{"compound": "single I atom on the Ir(111) surface bearing 1.9 CH3C5H4 per nm²", "system": "slab cell with a surface area of 1.61 nm²", "method": "optB88-vdW//rev-vdW-DF2", "remark": "the same calculation in rev-vdW-DF2 missed its lab check on clean surfaces; the clean surface's cell may differ in width", "weakening of adsorption relative to the clean surface (positive if weaker) [eV]": 0.15}
{"compound": "SiH4(ads) on (Co,Si)-terminated CoSi(100) with PF3(ads) already present at 4.3 nm⁻²", "system": "slab cell with a surface area of 1.17 nm²", "method": "r2SCAN+rVV10//rev-vdW-DF2", "remark": "the same calculation in rev-vdW-DF2 missed its lab check on clean surfaces; it may split as it lands; the slab's lower magnetic state isn't used", "weakening of adsorption relative to the clean surface (positive if weaker) [eV]": 0.10}
{"compound": "HCOO adsorbed on Ru(0001) precovered with 3.1 Me-amd per nm²", "system": "1.59 nm² cell, Me-amd: N,N'-dimethylacetamidinate", "method": "rev-vdW-DF2", "remark": "this method missed its lab check on clean surfaces; the clean surface's cell may differ in width", "weakening of adsorption relative to the clean surface (positive if weaker) [eV]": 0.29}
{"compound": "PtCl2(CO)2 adsorbed on Si-terminated PtSi(011) (axes b < a < c) precovered with 3.8 N(CH3)2 per nm²", "system": "1.58 nm² cell", "method": "RPBE//rev-vdW-DF2", "remark": "the same calculation in rev-vdW-DF2 missed its lab check on clean surfaces; an adsorbed state may be short-lived; it may split as it lands; a pose with a barely broken bond is lower; it binds differently on the clean surface", "weakening of adsorption relative to the clean surface (positive if weaker) [eV]": 1.29}